First-principles data

fcc metallic rhodium, (110) surface orientation, in-plane transport direction orthogonal to [1-10], no grain boundaries, purely diffuse surface scattering | r2SCAN + a Boltzmann size-effect model (remark: not checked against measurements) | square-wire resistivity at 295 K (5 nm wide): 12.5 μΩ cm | square-wire resistivity at 295 K (10 nm wide): 8.36 μΩ cm | square-wire resistivity at 295 K (20 nm wide): 6.32 μΩ cm
RuSb (Pnma), monocrystalline, zero surface specularity, mean over crystallographic orientations | r2SCAN + a Boltzmann size-effect model (remark: not checked against measurements; its bulk resistivity comes from a calculation that missed its lab check) | square-wire resistivity at 295 K (5 nm wide): 94.7 μΩ cm | square-wire resistivity at 295 K (10 nm wide): 80.7 μΩ cm | square-wire resistivity at 295 K (20 nm wide): 74.0 μΩ cm | square-wire resistivity at 295 K (50 nm wide): 70.2 μΩ cm
ZrAu3 (Pmmn), (101) top surface, current in that plane and perpendicular to [010], single crystal with fully diffuse surfaces, with the a axis shorter than b | r2SCAN + a Boltzmann size-effect model (remark: not checked against measurements; its bulk resistivity comes from a calculation that missed its lab check) | square-wire resistivity at 295 K (5 nm wide): 83.7 μΩ cm | square-wire resistivity at 295 K (10 nm wide): 59.3 μΩ cm | square-wire resistivity at 295 K (20 nm wide): 47.6 μΩ cm
Ru₂Al₃ (I4/mmm), (110)-oriented single crystal, current direction [1-10], completely diffuse boundary scattering at the surfaces | r2SCAN + a Boltzmann size-effect model (remark: not checked against measurements; its bulk resistivity comes from a calculation that missed its lab check) | square-wire resistivity at 295 K (5 nm wide): 35.6 μΩ cm | square-wire resistivity at 295 K (10 nm wide): 21.0 μΩ cm | square-wire resistivity at 295 K (20 nm wide): 13.6 μΩ cm
MoNi3 (Pmmn), (010) top surface, current in that plane and perpendicular to [100], single crystal with fully diffuse surfaces, with the a axis shorter than b | r2SCAN + a Boltzmann size-effect model (remark: not checked against measurements; its bulk resistivity comes from a calculation that missed its lab check) | square-wire resistivity at 295 K (5 nm wide): 142 μΩ cm | square-wire resistivity at 295 K (10 nm wide): 97.2 μΩ cm | square-wire resistivity at 295 K (20 nm wide): 75.8 μΩ cm
TiNiSi-type ScRuSi, (110)-oriented single crystal, current direction [001], completely diffuse boundary scattering at the surfaces | r2SCAN + a Boltzmann size-effect model (remark: not checked against measurements; its bulk resistivity comes from a calculation that missed its lab check) | square-wire resistivity at 295 K (5 nm wide): 89.2 μΩ cm | square-wire resistivity at 295 K (10 nm wide): 78.6 μΩ cm | square-wire resistivity at 295 K (20 nm wide): 73.5 μΩ cm
Li₂RhAl (F-43m), monocrystalline, zero surface specularity, mean over crystallographic orientations | PBEsol + a Boltzmann size-effect model (remark: not checked against measurements; its bulk resistivity comes from a calculation that missed its lab check) | square-wire resistivity at 295 K (5 nm wide): 25.2 μΩ cm | square-wire resistivity at 295 K (10 nm wide): 16.0 μΩ cm | square-wire resistivity at 295 K (20 nm wide): 11.4 μΩ cm | square-wire resistivity at 295 K (50 nm wide): 8.64 μΩ cm
δ-Ni₅Ga₃, top-surface normal (110), J in the surface plane, J ⊥ [001], single crystal, p = 0, b > a setting | r2SCAN + a Boltzmann size-effect model (remark: not checked against measurements; its bulk resistivity comes from a calculation that missed its lab check) | square-wire resistivity at 295 K (5 nm wide): 38.9 μΩ cm | square-wire resistivity at 295 K (10 nm wide): 26.4 μΩ cm | square-wire resistivity at 295 K (20 nm wide): 20.1 μΩ cm